silicon, nearest-neighbor Pt$_\text{Si}$–H$_\text{i}$ pair, charge 0, spin 1/2, about Cs symmetry, nucleus: Si with 3 Si at 2.35 to 2.37 Å and 1 Pt at 2.38 Å, 2.38 Å from the atom with the most spin; r2SCAN on HSE06 geometries (remark: the isotropic part lacks core polarization); isotropic hyperfine interaction with the ²⁹Si nucleus 17.7 MHz; ²⁹Si dipolar hyperfine coupling T (A∥ = a$_{iso}$ + 2T) -0.46 MHz